{"compound": "Cs₃PO₂S₂", "space_group": "Imm2", "method": "PET-OMat-S (machine-learned potential)", "lowest q = 0 optical phonon frequency ν_opt (minus sign if imaginary) [1/cm]": -31.91}
{"compound": "V₃Mo", "space_group": "C2/m", "method": "hybrid DFT (HSE06)", "average DOS within approximately ±0.4 eV of the Fermi level [states/eV per atom]": 0.832}